Computed values

Task: estimate the HSE06 hybrid DFT result for a near-interface Ge dangling bond with two O and one Ge back-bonds at GeO$_{2}$ on Ge(001) (model 2) (1.1 Å into the amorphous GeO2 from interface 1, total charge +1, reaction: Ge-H + H on an anion → bare Ge + H2) (remark: one path at one site in one model; the bonds that change differ from those named; not checked against measurements).
Answer: E$_{a}$,fwd 1.53 eV, back-reaction barrier, E$_{b}$,rev 0.56 eV and energy of the final state relative to the initial state 0.97 eV

Task: estimate the DFT (PBEsol) result for zirconium at the scandium position (Zr$_{\mathrm{Sc}}$) in L12 Al$_{3}$Sc (remark: not checked against measurements).
Answer: relaxation volume -0.3 Å3, slope of the defect formation energy versus biaxial strain in the (001) plane (tensile positive) 3 meV/% and ∂E$_{form}$/∂ε for [100] uniaxial loading with free lateral relaxation, tensile strain positive 1 meV/%

Task: estimate the r2SCAN meta-GGA result for an additional O atom in a-Ta$_{4}$N$_{5}$ (single-cell value, strongest binding site, Ta neighbor distances 2.09/2.10/2.19 Å, w/o ZPE) (remark: not checked against measurements; a learned potential made the glass).
Answer: energy of solution per solute atom at the most favorable site with respect to gas-phase triplet O$_{2}$ -4.09 eV

Q: What does r2SCAN+rVV10 give for the reaction HfCpCl3 → Hf(C5H5)Cl2* + Cl* (HfCpCl3 = trichloro(cyclopentadienyl)hafnium) on m-ZrO$_{2}$($\bar{1}$11) hydroxylated with 4.5 bridging OH nm⁻² (lateral cell area: 1.33 nm²)?
A: The d_Hf-O (new bond, product state) is 2.05 Å and the d_Cl-Zr (new bond, product state) is 2.64 Å.

Task: estimate the r2SCAN+rVV10 result for layered hexagonal Al$_{0.75}$Sc$_{0.25}$N doped with 16.7 cat% Y, held flat (cell and ions relaxed to zero stress, single Al$_{28}$Sc$_{12}$Y$_{8}$N$_{48}$ SQS cell) (remark: the same calculation in HSE06 missed its lab check).
Answer: calculated energy gap (counting any defect levels) 1.8 eV

Q: What does ωB97M-V//ωB97X-D3(BJ) give for the gas-phase dissociation Mn(CO)4 → Mn(CO)3 + CO (remark: not checked against measurements; a ground state's spin is unsure)?
A: The BDE(0 K) is 1.04 eV.

Task: estimate the scalar-relativistic Hartree-Fock result for the Ag–In pair (neutral atoms, isolated) (lowest-energy state found, with respect to the isolated atoms) (remark: not checked against measurements).
Answer: interaction energy at a separation of 0.8 Å 646.7 eV, interaction energy at a separation of 0.9 Å 408.7 eV, interaction energy at a separation of 1 Å 264.9 eV, interaction energy at a separation of 1.1 Å 174.7 eV, interaction energy at a separation of 1.2 Å 116.2 eV and interaction energy at a separation of 1.3 Å 76.04 eV

Q: What does LAK with a full core hole on r2SCAN geometries give for an O atom (neighbours In at 2.04 Å (which has 5 O), In at 2.06 Å (6 O), In at 2.06 Å (5 O)) in In$_{2}$O$_{3}$ with an amorphous structure (no defects, quench #2, broadening = 1 eV, energy calibrated to expt. ZnO peak) (remark: such values missed their lab check; a learned potential made the glass)?
A: The leading-edge position of the O K-edge XAS at σ$_{abs}$ = 0.25 Mb is 531.38 eV, the O K-edge absorption centroid position in the 528–548 eV window is 538.13 eV, the energy position of peak 1 of 3 in the O K-edge X-ray absorption near-edge structure is 533.1 eV, the position of the 2nd of 3 oxygen K-edge absorption peaks is 535.6 eV and the O K-edge XAS peak energy E$_{peak}$ (3rd of 3) is 537.2 eV.

Task: estimate the scalar-relativistic r2SCAN result for the Re–Pt pair (neutral atoms, isolated) (in the lowest electronic state located).
Answer: energy of the second-lowest electron configuration found relative to the lowest at r = 1.8 Å 0.36 eV and energy of the second-lowest electron configuration found relative to the lowest at r = 2 Å 0.82 eV

Task: estimate the r2SCAN meta-GGA result for an interstitial N$_{2}$ molecule in 2:3:1 amorphous In-Ga-Zn oxide (ratio In:Ga:Zn) (site beside a cavity, molecular N$_{2}$ when q = 0, metal-bonded through only one N, N–Zn bond length 2.23 Å, n-type limit with E$_{F}$ at the CBM, vs. N$_{2}$ gas) (remark: a learned potential made the glass; not checked against measurements; without dispersion; one site in one model).
Answer: formation energy of the defect in the 0 charge state 1.92 eV

Task: estimate the r2SCAN+rVV10//rev-vdW-DF2 result for the surface reaction CoHCl* + H* ⟶ CoCl* + H$_{2}$* on the Co(0001) slab (remark: the same calculation in rev-vdW-DF2 missed its lab check; only an estimate, as no saddle converged).
Answer: energy barrier measured from the isolated adsorbed reactants 1.02 eV

Task: estimate the PBEsol + transition-state theory with r2SCAN vibrations result for the Si adatom on the Si-terminated (211) surface of CuAl$_{2}$-type Ta$_{2}$Si (surface reconstruction not considered) (remark: the same calculation in r2SCAN missed its lab check on pure metals' adatoms; another, rearranged cut of this plane is lower; this ideal face wouldn't be stable in equilibrium).
Answer: log10 of the defect diffusivity along [$\bar{1}$11] in cm²/s at 300 °C -11.8

Q: What does PBEsol ΔSCF on r2SCAN+rVV10 geometries give for a surface Co atom (bonded to 6 Si, and to Cl and Ta of the adsorbate; 0.5 Å below the adsorbate-free surface's top heavy atom) beside reacted TaCl5 (split into Cl3Ta (on Co and Si), Cl (on Si) and Cl (on Co and Si)) on (111)-oriented CoSi$_{2}$ with a bare surface ending in the atomic planes Si, Co, Si (adsorbed at an areal density of 0.91/nm²) (remark: its lab check passed, but had no case like this; its calibration, in a metal, may not carry over; other products may be lower)?
A: The Fermi-referenced Co 2p3/2 XPS binding energy calibrated to a single measured peak is 778.33 eV.

Task: estimate the rev-vdW-DF2//r2SCAN+rVV10 result for the reaction N-H* + HfCp(NMe2)3 → N-Hf(C5H5)(NMe2)2* + HNMe2 (HfCp(NMe2)3 = (cyclopentadienyl)tris(dimethylamido)hafnium) at a full inhibitor layer of 1,2,4-triazole (bound by triazole + NH2* → C2H2N3* + NH3; 3.4 per nm²) on a-Si$_{3}$N$_{4}$ slab terminated by NH$_{2}$ (4.3 nm⁻²) and NH (4.3 nm⁻²) (lateral cell area: 1.16 nm²) (remark: not checked against measurements; an unconfirmed saddle; its edge-sharing tetrahedra may be unusually reactive; one patch of a glass that a learned potential made; the slab has a lower form).
Answer: transition-state energy relative to the separated reactants -0.06 eV, reaction barrier from the adsorbed state 0.68 eV and inhibitor-induced shift in transition-state energy (inhibited minus uninhibited surface, each at its best site) 0.24 eV

Task: estimate the PBEsol on HSE06 geometries result for Co on Zn's site in wurtzite ZnO (P63mc) (charge +1, spin 2, about Cs symmetry) (remark: not a gapped ground state in this method).
Answer: net unpaired spin on all cobalt atoms combined 2.86 electrons, net unpaired spin on all oxygen atoms combined 1.00 electrons and net unpaired spin on all zinc atoms combined 0.14 electrons

Task: estimate the rev-vdW-DF2 result for CH$_{2}$* dissociation to CH* + H* at the (111) surface of platinum.
Answer: breaking C-H bond distance at the TS 1.35 Å, modulus of the imaginary harmonic frequency of the transition structure on a rigid slab 371 cm-1, net Bader charge of the adsorbate at the transition state -0.10 e and ZPE(TS) − ZPE(reactant state) -0.12 eV